First-principles data

A neutral C vacancy defect (Vac(C)) (next to 3 Nb and 3 Ti) in rhombohedral Ti3Nb2Al2C3 (R-3m, No. 166) (40-site supercell) was studied in r²SCAN, where its average outward relaxation of the first-neighbor shell around the defect equals 0.059 Å and its largest atomic shift in the host crystal equals 0.082 Å.

A neutral Nb vacancy defect (Vac(Nb)) (site 2 of 6) in orthorhombic Nb14RuPt (Cmmm, No. 65) (32-site supercell) was studied in r²SCAN, where its average outward relaxation of the first-neighbor shell around the defect equals -0.049 Å and its largest atomic shift in the host crystal equals 0.061 Å.

Within r²SCAN, a neutral Au vacancy (site 5 of 5) in Au12Ag3Ga (P4/mmm) (32-atom cell) is found to have an average outward relaxation of the first-neighbor shell around the defect of -0.095 Å and a largest atomic shift in the host crystal of 0.475 Å.

Neutral antisite Ga on the Sb sublattice (Ga(Sb)) (site 6 of 6) in monoclinic Ga2Al2AsSb3 (Cm, No. 8) (48-site supercell) was studied in r²SCAN, where its average outward relaxation of the first-neighbor shell around the defect equals -0.152 Å and its largest atomic shift in the host crystal equals 0.166 Å.

Within r²SCAN, a neutral Sc vacancy defect (Vac(Sc)) in cubic Ba2ScFeO6 (Fm-3m, No. 225) (40-site supercell) (remark: not the ground state) is found to have an average outward relaxation of the first-neighbor shell around the defect of 0.102 Å and a largest atomic shift in the host crystal of 0.102 Å.

A neutral Mg-on-Pd antisite in SrMg4Pd2 (P42/mnm) (28-atom cell) was studied in r²SCAN, where its average outward relaxation of the first-neighbor shell around the defect equals 0.174 Å and its largest atomic shift in the host crystal equals 0.195 Å.

A neutral Tb vacancy defect (Vac(Tb)) in hexagonal TbCuSi (P63/mmc, No. 194) (24-site supercell) was studied in GGA-PBEsol, where its average outward relaxation of the first-neighbor shell around the defect equals -0.026 Å and its largest atomic shift in the host crystal equals 0.060 Å.

Within GGA-PBEsol, a neutral O vacancy (next to 1 Sc and 1 Zr) in Ba3ScZr2O9 (P-3m1) (30-atom cell) is found to have an average outward relaxation of the first-neighbor shell around the defect of 0.190 Å and a largest atomic shift in the host crystal of 0.343 Å.

Within r²SCAN, a neutral B vacancy defect (Vac(B)) (site 3 of 3) in hexagonal CrB2 (P63/mmc, No. 194) (48-site supercell) (remark: doubtful) is found to have an average outward relaxation of the first-neighbor shell around the defect of 0.077 Å and a largest atomic shift in the host crystal of 0.103 Å.

Within r²SCAN, a neutral As vacancy defect (Vac(As)) in orthorhombic GaAl3P2As2 (Amm2, No. 38) (32-site supercell) is found to have an average outward relaxation of the first-neighbor shell around the defect of -0.171 Å and a largest atomic shift in the host crystal of 0.522 Å.

Within GGA-PBEsol, a neutral Ag vacancy defect (Vac(Ag)) (5-fold site) in tetragonal Ca2MgAg3Al4 (P-4m2, No. 115) (30-site supercell) is found to have an average outward relaxation of the first-neighbor shell around the defect of -0.107 Å and a largest atomic shift in the host crystal of 0.115 Å.

Within r²SCAN, neutral antisite In on the Ga sublattice (In(Ga)) in rhombohedral ordered In0.5Ga0.5N (R3m, No. 160) (28-site supercell) is found to have an average outward relaxation of the first-neighbor shell around the defect of 0.162 Å and a largest atomic shift in the host crystal of 0.162 Å.